DFT results

Calculations on a germanium-for-gallium substitution (Ge_Ga) in GaMg (space group P-6m2) (1 in every 18 substituted) with GGA-PBEsol (remark: doubtful) yield an average DOS within approximately ±0.4 eV of the Fermi level of 0.354 states/eV per atom. With r²SCAN, we obtain for a palladium-for-platinum substitution (Pd_Pt) in Cr3Si-type PtTa3 (1 in every 8 substituted) a unit cell dimension a of 5.164 Å, an average distance from the impurity site to the 12 nearest atoms of 2.889 Å and a volume change per atom of 0.007 %. With TM, we obtain for the (001) surface of ZrTi2V2N5 (space group I4/mmm) (10.6 Å film) an average DOS within approximately ±0.2 eV of the Fermi level of 0.660 states/eV per atom. Calculations on an aluminum-for-zinc substitution (Al_Zn) in MnO6Ti2Zn (space group R3) (1 in every 4 substituted) with r²SCAN yield a unit cell dimension a of 5.087 Å, a unit cell dimension c of 13.92 Å, an average distance from the impurity site to the 6 nearest atoms of 1.960 Å and a volume change per atom of -1.225 %. Calculations on an aluminum-for-silicon substitution (Al_Si) in SiTe2 (silicon ditelluride) (space group C2/c) (1 in every 12 substituted) with vdW-DF2 (remark: doubtful: it relaxed to a cell whose proportions differ from the given one's by over 8%) yield a theoretical HOMO-LUMO gap of 0.000 eV. Calculations on a neutral hafnium monovacancy (V_Hf) (4-fold site) in Hf5Pt3 (space group I4/mcm) (32-atom cell, Hf-rich growth conditions) with r²SCAN+SOC (remark: doubtful: it includes the strain energy of another functional's geometry) yield an energy of formation of 1.65 eV. Calculations on the (010) surface plane of Mo5Sc (space group Cmmm) (slab thickness = 9.6 Å) with HSE (remark: doubtful: it includes the strain energy of another functional's geometry) yield a specific surface energy of 4.50 J/m2. Calculations on Ge2IrTi2 (space group P4/mnc) with PET-OMat-S (machine-learned potential) yield a second-order elastic constant C44 of 84.49 GPa, a Hill-averaged Poisson ratio of 0.287, a longitudinal wave velocity of the polycrystalline aggregate of 5.149 km/s, a S-wave velocity of the polycrystalline material of 2.814 km/s and a θD from elastic constants of 373.7 K. With optB88-vdW, we obtain for a lead-for-indium substitution (Pb_In) (next to 4 As) in Al5As5In2P2 (space group Cm) (1 in every 6 substituted) (remark: doubtful: it includes the strain energy of another functional's geometry) a ΔE_sub of 1.31 eV. Calculations on a neutral arsenic monovacancy (V_As) (site 2 of 4) in Al6As4PSb (space group Pm) (supercell size: 24 atoms) with vdW-DF3-opt1 yield a theoretical HOMO-LUMO gap of 0.000 eV. Calculations on Ti4GaC2S (space group P-6m2) with GGA-PBEsol yield a lowest Γ-point phonon frequency excluding acoustic modes (imaginary reported as negative) of 106.6 cm-1. With HSE, we obtain for the neutral antimony self-interstitial (Sb_i) in Sb2Se3Sn6Te (space group P-1) (36 atoms per supercell, pure elements as reference) (remark: doubtful: it includes the strain energy of another functional's geometry) an energy of formation of 0.67 eV. With r²SCAN, we obtain for the (100) surface plane of Ag8In3 (space group C2/m) (slab thickness = 13.5 Å) an average DOS within approximately ±0.2 eV of the Fermi level of 0.321 states/eV per atom. Calculations on a (001) film of RbTiSe2 (about 8 Å thick (on the ordered crystal's own axes), with Te for the outermost Se) with BLYP yield a net magnetic moment μ of 0.25 μ_B/atom. With r²SCAN, we obtain for As2BaSc2 (space group I4/mmm) a volume of 27.1 Å³/atom. With mBEEF, we obtain for the (11-20) surface of AlNbC2 (space group R-3m) (6.2 Å film) (remark: doubtful: it includes the strain energy of another functional's geometry) a specific surface energy of 2.52 J/m2.